With LDA, we obtain for CdI2-type zirconium diselenide (remark: doubtful: it includes the strain energy of another functional's geometry) a relative total energy (P21/c phase taken as zero) of -47.49 meV/atom.
With LDA, we obtain for cubic HfO2 (space group Fm-3m) (remark: doubtful: it includes the strain energy of another functional's geometry) a relative total energy (P21/c phase taken as zero) of 59.60 meV/atom.
With r2SCAN, we obtain for Pb2SnTiO6 (space group P4mm) (remark: doubtful: it includes the strain energy of another functional's geometry) a relative total energy (P21/c phase taken as zero) of -16.63 meV/atom.